First-principles data

Crystal; Symmetry; System; observed; Theory; Remark; E_surf [J/m^2]
monoclinic Au3CuSn4; C2/m; (100) facet, 16.1 Å thin film; -; PBEsol; -; 1.0
HfTiMo2C4; C2/m; (010) surface, 4.7 Å film; -; PBE; -; 2.9
AlTaO4; I41md; (110) surface, 4.6 Å film; -; PBE; -; 0.9
theta-aluminum oxide; -; (001) facet, 10.9 Å thin film; Al2O3 (phase not stated): mean surface energy 0.905 J/m² (polycrystal); PBE; doubtful: it includes the strain energy of another functional's geometry; 1.8
monoclinic Ca2Ge2Se3Te3; Cm; (010) facet, 9.6 Å thin film; -; PBEsol; -; 0.3
rutile-type iridium dioxide; -; (001) facet, 8.0 Å thin film; -; PBE; -; 2.4
monoclinic Ti3MoSi2C6; C2; (100) facet, 4.8 Å thin film; -; r²SCAN; -; 1.6
ottemannite tin sesquisulfide; -; (010) facet, 7.6 Å thin film; -; PET-OMat-S (machine-learned potential); -; 0.2
rock-salt cadmium(II) oxide; -; (001) facet, 14.1 Å thin film; CdO (Fm-3m): mean surface energy 0.5 J/m² (rough surface enthalpy from heat of dissolution of powder, heat of solution calorimetry); WC; -; 0.7
2H-zinc sulphide; -; (11-20) facet, 7.7 Å thin film; -; PBE+D3; doubtful: it includes the strain energy of another functional's geometry; 0.7
rutile-type zirconium dioxide; -; (100) facet, 9.7 Å thin film; ZrO2 (phase not stated): mean surface energy 0.6 J/m²; MS2; doubtful: it includes the strain energy of another functional's geometry; 1.2
orthorhombic WHfO4; Pmmm; (010) facet, 10.3 Å thin film; -; PBEsol; -; 1.2